First-principles data

We ran r2SCAN meta-GGA on the (10-10) surface of LaPt2PdSi2 (P-3m1) (10.9 Å film) and found that its average nearest-neighbor distance is 2.507 Å, its separation of the film's two opposite outermost atomic planes is 9.601 Å and its minimum interatomic distance is 2.255 Å.
We ran PET-OMAD-S (machine-learned potential) on MgZnPb4Sn4Te10 (Pm) (remark: doubtful: the cell and its end members may not have kept one structure) and found that its energy relative to the composition-weighted average of MgPb2Sn2Te5 and ZnPb2Sn2Te5 in their R3m forms is 12.25 meV per atom.
We ran r²SCAN+rVV10 on CaZnSi(11-20) surface (P63/mmc, #194) (film thickness 10.4 Å) and found that its theoretical band gap is 0.29 eV.
We ran GGA-PBEsol on Zr2IrP (P21/m, #11) and found that its bulk modulus K is 175 GPa.